First-principles data

1. amorphous InGaZnO4 (cooled at 3 K/ps), In atom (bonded to 6 O; 2.78 Å from the defect) at an O vacancy (charge +2; the missing O was bonded to 2 In, 1 Ga and 1 Zn; nearest metals In at 2.0 Å, Zn at 2.1 Å, Ga at 2.3 Å, In at 2.8 Å and In at 2.8 Å): LAK on r2SCAN geometries (remark: such values missed their lab check, which had only other elements; a learned potential made the glass; includes a lasting rearrangement of the glass) quadrupole coupling C_Q of ¹¹⁵In 323 MHz